Formula, System, Functional, Remark, Distance from Zr to its nearest bonded O neighbour [Å], Longest Zr–O bond [Å], d_Zr-H [Å]
"hydroxylated monoclinic ZrO2(-111), with 4.5 bridging OH per nm²", "surface Zr atom (bonded to 6 O and H; 1.8 Å below the adsorbate-free surface's top heavy atom) beside intact adsorbed SiH2(NEt2)2, coverage 0.75 per nm²", r2SCAN+rVV10, a bond of the surface opens, 2.07, 2.17, 2.18